First-principles data

Within PET-MAD-S 1.6 (machine-learned potential), BaMgAg₂Si (I4̄m2) is found to have an energy of formation of -0.22 eV/atom.

Within DD-r2SCANH, Au3NbSe2Te2 (Cmm2) is found to have a computed smallest direct gap of 1.944 eV.

Ti₂NbCoIr₂Al₆ (Amm2) was studied in DFT-HSE06, where its energy of formation equals -0.68 eV/atom.

Hf₄AlN₂Te (P6̄m2) was studied in AM05, where its density of states within about 0.2 eV of the Fermi level equals 0.403 states/eV per atom.

Within DFT-r2SCAN, Lu₃GaO₆ (Cmc2₁) (external pressure of 12 GPa) is found to have a lowest optical phonon at the zone centre (negative if imaginary) of 79.12 cm⁻¹, a mean electronic relative permittivity of 4.006 and a long-wavelength refractive index (mean over directions) of 2.002.

HgScAu₂Si₂ (P6̄m2) was studied in OFR2, where its density of states within about 0.2 eV of the Fermi level equals 0.311 states/eV per atom.

Within HSE12, ReMn₂Ga (Fm3̄m) (remark: doubtful: the cells may be in different spin or electronic states, so their differences needn't come from the stated change) is found to have a lowest optical phonon at the zone centre (negative if imaginary) of -40.68 cm⁻¹.

InGaS₂ (Pmn2₁) (-1.6% strain applied along the [010] axis) was studied in DFT-r2SCAN, where its lattice constant a equals 3.790 Å, its lattice constant b equals 9.974 Å, its lattice constant c equals 4.895 Å, its density equals 4.463 g/cm³, its mean distance to the nearest neighbour equals 2.415 Å and its shortest distance from S to its first shell of neighbours equals 2.317 Å.

Within PBEsol0, BaCdBiF (P4/nmm) is found to have a computed band gap of 1.47 eV.

Within rVV10+SOC, PoGa₂S₄ (I4/m) is found to have an energy of formation of -0.62 eV/atom.

Within DFT-PBEsol, HfTaNb₂Ge₂ (I4mm) is found to have a density of states within about 0.2 eV of the Fermi level of 0.402 states/eV per atom, a shear modulus (Hill average) of 61.55 GPa, a Young's modulus (Hill average) of 165.4 GPa, an elastic constant C11 of 214.5 GPa, an elastic constant C12 of 179.6 GPa and an elastic constant C13 of 115.4 GPa.

KNa4CuO2Se (P4/mmm) (+3% uniaxial strain along [001]) was studied in DFT-r2SCAN, where its energy relative to the unstrained cell equals 4.488 meV/atom and its uniaxial stress, positive in tension equals 2.206 GPa.